Q: What does PBEsol give for LaB$_6$ (space group Pm-3m, No. 221)?
A: The incompressibility is 181 GPa.
Experiment gives it a bulk modulus of 164 GPa (CaB6 type).

Q: What does PBEsol give for Rb4KNaBi2 (space group P-6m2)?
A: The volume is 45.1 Å^3/atom.

Q: What does PBEsol+DMFT give for Sc2WMo (space group P4mm)?
A: The computed band gap is 0.00 eV.

Q: What does PET-OMAD-S+D3(BJ) (machine-learned potential) give for CS$_2$ (space group P4$_2$/mnm, No. 136) (+1.5% biaxial strain in the (001) plane) (remark: doubtful: it relaxed to a cell whose proportions differ from the given one's by over 8%)?
A: The volume is 24.3 Å^3/atom.

Task: estimate the PBEsol result for Ni$_3$Mg$_2$Si Laves phase (-2% uniaxial strain along [0001]).
Answer: D(E) averaged from about 0.2 eV below to about 0.2 eV above E$_F$ 0.364 states/eV per atom, strain-induced change in total energy 4.101 meV per atom and σ$_{uniaxial}$ (tensile > 0) -5.089 GPa

Q: What does HSE06 give for AlPt$_2$Ti (space group P4/mmm, No. 123) (-3% biaxial strain in the (001) plane, other dimensions held)?
A: The D(E) averaged from about 0.2 eV below to about 0.2 eV above E$_F$ is 0.296 states/eV per atom, the mean Fermi velocity ⟨v$_F$⟩ is 6.542 10⁵ m/s, the strain-induced change in total energy is 44.92 meV per atom and the average in-plane normal stress (+ tensile, − compressive) is -17.66 GPa.

Task: estimate the EAM (force field) result for Ti2Pt3Ni3 (space group Pmmm).
Answer: lowest q = 0 optical phonon frequency ν$_{opt}$ (minus sign if imaginary) 91.26 cm⁻¹

Q: What does DD-RSH-CAM give for C$_{16}$H$_{22}$Br$_6$F$_2$As$_2$Sn (space group P-1, No. 2)?
A: The computed E$_g$^dir is 3.775 eV.

Task: estimate the HSE06 result for Sc$_2$SbS (space group Pmmn, No. 59).
Answer: computed band gap 0.00 eV

Q: What does PBEsol+D3(BJ) give for AgSbTe (space group Pnma, No. 62)?
A: The D(E) averaged from about 0.4 eV below to about 0.4 eV above E$_F$ is 0.153 states/eV per atom.

Task: estimate the HSE06 result for PbNb$_5$ (space group Cmmm, No. 65) (-1% biaxial strain in the (010) plane).
Answer: volume 18.4 Å^3/atom

Q: What does HSE06 give for ZnKRbSe (space group F-43m, No. 216)?
A: The computed E$_g$^dir is 2.396 eV, the m$_h$* (harmonic average over directions) is 0.617 mₑ, the G$_{Hill}$ is 8.70 GPa, the VRH Young's modulus is 22.05 GPa, the single-crystal elastic constant C11 is 24.99 GPa and the single-crystal elastic constant C12 is 11.14 GPa.